{"formula": "out-diffusion of nitrogen at the (110) face of tungsten", "case": "6 N adatoms per cell (10.5 nm⁻²), the most weakly bound one resurfacing from its preferred site at most 2.15 Å deep to its preferred surface site while the rest remain adsorbed", "xc": "RPBE + harmonic transition-state theory on rescaled rev-vdW-DF2 geometries and vibrations", "remark": "not checked against measurements; the saddle leads to a state with another adatom moved", "lg(k/s⁻¹) at 200 °C": 0.9, "lg(k/s⁻¹) at 300 °C": 3.0, "lg(k/s⁻¹) at 400 °C": 4.5}
{"formula": "atomic O adsorbed on Si-terminated PtSi(011) (axes b < a < c) precovered with 15.8 Si per nm²", "case": "1.58 nm² cell", "xc": "rev-vdW-DF2", "remark": "this method missed its lab check on clean surfaces; the search may have missed a lower arrangement of the layer", "formation energy ΔE_f with respect to gaseous H2O and H2 [eV]": -1.03}
{"formula": "F⁻ attack on a Si(OH)F2-GeH3 cluster representing SiGe with Si–Ge bond rupture in aqueous medium", "case": "3 extra explicit H2O, [etchant] = 1 M, associative pathway", "xc": "ωB97M-V/SMD//B3LYP-D4", "remark": "this method missed its lab check", "electronic energy of the reactant complex relative to the isolated reactants [kJ/mol]": -52.9, "electronic energy change from the separated reactants to the first transition state (forming the Si-F bond) [kJ/mol]": -49.3, "electronic energy of the first intermediate (adduct) relative to the separated reactants [kJ/mol]": -86.3, "electronic energy of TS2 (Si-Ge bond cleavage) relative to the separated reactants [kJ/mol]": -27.3, "electronic energy ΔE of intermediate 2 (after bond scission, with a new group bound to the centre) referenced to the free reactants [kJ/mol]": -37.3, "electronic energy of the hydrogen-transfer transition state (TS3) referenced to the infinitely separated reactants [kJ/mol]": -28.1}
{"formula": "Cu(100), with half a layer of Cl in fourfold hollows (c(2×2))", "case": "recoil ejection of CuCl from the surface, single trajectory, E_recoil = 6.222 eV, whole-group kick of CuCl (shared ligands counted) outward along the normal, 8 Cu-Cu + 1 Cu-Cl + 3 Cl-Cu anchoring bonds, Cu depth 1.66 Å below the highest atom, 1.01 nm² cell at 0 K", "xc": "r2SCAN molecular dynamics", "increase in potential energy at t = 15.7 fs [eV]": 0.71, "increase in potential energy at t = 32.33 fs [eV]": 1.44, "increase in potential energy at t = 49.31 fs [eV]": 1.65, "increase in potential energy at t = 70.59 fs [eV]": 2.57, "increase in potential energy at t = 88.41 fs [eV]": 2.72, "increase in potential energy at t = 111.53 fs [eV]": 3.21}